Calculated properties

A Si atom (bonded to H and 3 Cl, and to N of the surface) of intact adsorbed SiHCl3 on amorphous Si₃N₄ bearing 4.3 NH₂ groups and 4.3 NH groups per square nanometer (areal coverage of 0.86 per square nanometer) was studied in r2SCAN ΔSCF on r2SCAN+rVV10 geometries (remark: its lab check passed, but had no case like this; one small patch, and a learned potential made the glass; the surface is metastable, as it has a lower form), where its core-level Si 2p3/2 binding energy (from the vacuum level of the adsorbate-free surface, calibrated to one measured line) equals 106.87 eV, its core-level Si 2p3/2 binding-energy shift (relative to the substrate's own line) equals 1.64 eV, its initial-state part of the Si 2p3/2 shift (relative to the substrate's own line) equals 1.52 eV and its final-state (screening) part of the Si 2p3/2 shift (relative to the substrate's own line) equals 0.12 eV.
Within r2SCAN + harmonic transition-state theory, a regular Ga-O bond near the interface of Al2O3 on Ga-terminated GaAs(001) (0.6 Å into the amorphous Al2O3 from interface 1, the upper cation-terminated (001) face of GaAs against Al2O3, total charge 0, reaction: Ga-O + H2 → Ga-H + H-O) (remark: one path at one site in one model; only H's modes are counted; no tunnelling; not checked against measurements) is found to have a kinetic isotope effect on the forward rate, hydrogen over deuterium (at 125 °C) of 1.7, a kinetic isotope effect on the forward rate, hydrogen over deuterium (at 400 °C) of 1.8, a kinetic isotope effect on the reverse rate, hydrogen over deuterium (at 125 °C) of 2.6 and a kinetic isotope effect on the reverse rate, hydrogen over deuterium (at 400 °C) of 1.9.
Within harmonic transition-state theory on RPBE//rev-vdW-DF2, the elementary step Si₂H₆(ads) + Cl(ads) → SiH₃SiH₂(ads) + HCl(ads) on the Si-terminated (110) surface of Mo₅Si₃ (remark: only an estimate, as no saddle converged; a reactant or product has no intact minimum) is found to have a log10 of the backward rate constant in s⁻¹ (300 °C, per site at unit coverages) of 5.3.
A substitutional copper impurity (Cu_Si) in silicon (charge +1, spin 1, about C3v symmetry, nucleus: Si with 4 Si at 2.35 to 2.38 Å, 5.87 Å from the atom with the most spin, mean of 3 alike) was studied in r2SCAN on HSE06 geometries (remark: the ground state is unsure; the isotropic part lacks core polarization), where its isotropic ²⁹Si hyperfine coupling a equals -5.97 MHz and its axial ²⁹Si hyperfine coupling b (A∥ = a + 2b) equals -1.70 MHz.